Simulation summary

crystal	space group	case	functional	remark	lowest antisite pair formation energy [eV]
CsCu2VSe4	Ama2	elements: metals	r²SCAN	-	2.23
YPd	Pnma	elements: metals	r²SCAN	another defect is cheaper	4.68
Li4ZnN2	R-3m	elements: metals	r²SCAN	-	1.07
CsAg2VSeS3	Ama2	elements: metals	r²SCAN+rVV10	-	1.48